DFT results

Calculations on Na5Ca4V4O16F in I-4 with DFT (r2SCAN) yield a volumetric mass density of 3.15 g/cc, a decomposition energy ΔEd (compound minus competing phases) of 13 meV/atom and a crystal binding energy relative to isolated atoms of 5.47 eV/atom. Calculations on a (130)-oriented surface of Hf3Ge in P42/n with DFT (r2SCAN) yield a work function Φ of 3.69 eV.